Computed values

Within r2SCAN, the (111) surface of La3Co8 (space group Im-3m) is found to have a surface energy per unit area of 1.21 J m-2.
Within r2SCAN, hexagonal Ru7B3 (space group P6_3mc) is found to have a ΔEf of -0.14 eV/atom.
orthorhombic MgHg2Se3 (110) (space group Cmc2_1) was studied in r2SCAN+rVV10, where its surface energy per unit area equals 0.34 J m-2.
Within Boltzmann equation in PET-OMat, on a structure that the potential relaxed and DFT didn't, GdAlO3 perovskite (space group Pnma) (temperature: 300) (remark: without scattering by spins) is found to have a lattice thermal conductivity along the b axis at 300 K from the Boltzmann transport equation with a machine-learning potential of 7.42 W/(m·K) and a lattice thermal conductivity along [001] at 300 K obtained by solving the BTE with MLIP force constants of 8.76 W/(m·K).
monoclinic PtB5P7O26 (space group P2) was studied in HSE06, where its theoretical electronic band gap equals 3.95 eV.
Within SCAN, triclinic NaLaSn2(P2S6)2 (space group P1) is found to have a net magnetization of 0.00 μB/atom.
Ba3Hf2TiS9 (space group P63/mmc) was studied in Meep, on r2SCAN with the gap of HSE06, where its wire-grid polarizer extinction ratio at 248 nm equals 17.7 dB and its transmission of the wire grid at 248 nm equals 49 %.
cubic Cu3Ti2Ta2O12 (space group Pn-3) was studied in r2SCAN+U, where its net magnetization equals 0.00 μB/atom.